Calculated properties

Compound; Symmetry; System; Functional; D(E) averaged from about 0.2 eV below to about 0.2 eV above E_F [states/eV per atom]; Axial stress under uniaxial loading (tensile positive) [GPa]
WMoO4; Cmmm; -2.25% uniaxial strain along [001]; r2SCAN-L; 0.278; -9.767